compound & space group & theory & crystallographic density D$_x$ [g/cm³] & avg. NN distance r$_{NN}$ [angstrom] & a-axis lattice constant [angstrom] & unit-cell edge length b [angstrom] & length of lattice vector c [angstrom] & β angle of the conventional unit cell [deg] \\
\hline
Mg6Te5S & Pm & r2SCAN meta-GGA & 3.564 & 2.681 & 7.764 & 4.481 & 11.23 & 103.3 \\